Simulation summary

monoclinic CoGe [C2/m] by DFT-PBEsol => cell volume per atom 12.8 Å³ per atom
Y3GaCu4O8 [C2/m] by SevenNet-l3i5 (machine-learned potential) => cell volume per atom 14.6 Å³ per atom